DFT results

compound & symmetry & functional & result \\
\hline
Y4RuAl & C2/c & r2SCAN & average QTAIM charge of Y 1.19 e; average QTAIM charge of Ru -2.48 e; average QTAIM charge of Al -2.27 e \\
MgInGa6 & Pmm2 & r2SCAN & EFG V_zz (Mg) 1.05 ×10²¹ V/m²; η_Q(Mg) 0.27; magnitude of C_Q(Mg) 5.06 MHz; highest ν_NQR(Mg) 1.50 MHz; EFG V_zz (In) 5.35 ×10²¹ V/m²; η_Q(In) 0.04 \\
Cr4Si4O13 & P-1 & r2SCAN+U shifted to the HSE06 gap & photon energy at which the direct absorption coefficient reaches 1 μm⁻¹ 2.76 eV; calculated absorption edge offset above E_g 0.01 eV; photon energy at which the direct absorption coefficient reaches 10 μm⁻¹ 2.78 eV; optical absorption coefficient for vertical transitions at a wavelength of 589 nm 0.00 per μm; η_max of an ideal 0.5 μm thick solar cell (direct transitions only) 6.6 % \\
BaSrAuZn & F-43m & r2SCAN & real part ε_1 of the complex permittivity for 633 nm light -5.4; imaginary part of the relative permittivity at 633 nm 8.9 \\